DFT results

| crystal | symmetry | system | method | result | experiment |
|---|---|---|---|---|---|
| Yb4Os7Ge6 | Im-3m | - | DFT-r2SCAN | lattice parameter along the a axis 8.269 Å | a = 8.288 Å (U4Re7Si6 type) |
| Al2PSb | R3m | substitutional Te on the Sb site (site 2 of 2), 1 out of 8 | DFT-r2SCAN | lattice parameter along the a axis 4.121 Å; lattice parameter c 40.30 Å; avg. dopant–NN distance (4 neighbors) 2.707 Å; change in cell volume per atom -0.298 % | - |
| zinc-blende AlAs | F-43m | Nb substituting for Al, 1 in 27 | DFT-r2SCAN | lattice parameter along the a axis 5.692 Å; avg. dopant–NN distance (4 neighbors) 2.550 Å; change in cell volume per atom 0.698 % | - |
| CuGaTi2O6 | R3 | Co substituting for Cu, 1 in 4 | DFT-r2SCAN | lattice parameter along the a axis 5.072 Å; lattice parameter c 13.67 Å; avg. dopant–NN distance (3 neighbors) 2.105 Å; change in cell volume per atom -0.213 % | - |
| GaAlAsSb | P-4m2 | - | DFT-r2SCAN | lattice parameter along the a axis 4.191 Å; lattice parameter c 11.79 Å | - |
| SnGe3S2Te2 | Pm | - | DFT-PBEsol | lattice parameter along the a axis 6.062 Å; cell length b 4.036 Å; lattice parameter c 8.193 Å | - |
| Sr2SiCN4 | C2/m | - | DFT-r2SCAN | lattice parameter along the a axis 11.32 Å; cell length b 4.014 Å; lattice parameter c 6.721 Å | - |
| Cs2MoF6 | P-3m1 | - | DFT-r2SCAN | lattice parameter along the a axis 6.270 Å; lattice parameter c 5.019 Å | - |